First-principles data

compound  space group  case  theory  remark  result
InB5N6  Amm2  -  r2SCAN+rVV10  doubtful  directional harmonic mean hole mass ⟨1/m_h*⟩⁻¹ 0.843 mₑ
Na₂Cu₂TeO₆  C2/m  -  r²SCAN  doubtful  directional harmonic mean hole mass ⟨1/m_h*⟩⁻¹ 3.614 mₑ
Ca2MgZn3O6  R3  -2% biaxial strain in the (0001) plane  PBE+D3(BJ)  -  directional harmonic mean hole mass ⟨1/m_h*⟩⁻¹ 1.819 mₑ
alpha-Li₃N  -  (0001) biaxial strain, ε = +0.5%  r²SCAN  -  directional harmonic mean hole mass ⟨1/m_h*⟩⁻¹ 1.391 mₑ; E_strain 0.009 meV atom⁻¹; mean in-plane stress σ_∥ (positive = tensile) 0.903 GPa
LiBO₂  P2₁/c  -0.75% axial strain in the [001] direction  revPBE+D3  doubtful  directional harmonic mean hole mass ⟨1/m_h*⟩⁻¹ 2.314 mₑ
K2NiF4-type Rb₂MnF₄  -  -  GGA-PBEsol  doubtful  directional harmonic mean hole mass ⟨1/m_h*⟩⁻¹ 7.499 mₑ
strontium aluminum tantalum oxide Sr₂AlTaO₆  P4/mmm  -  GGA-PBEsol  doubtful  directional harmonic mean hole mass ⟨1/m_h*⟩⁻¹ 1.216 mₑ
Pb2HfZrO6  Fm-3m  -  GGA-PBEsol  doubtful  directional harmonic mean hole mass ⟨1/m_h*⟩⁻¹ 0.709 mₑ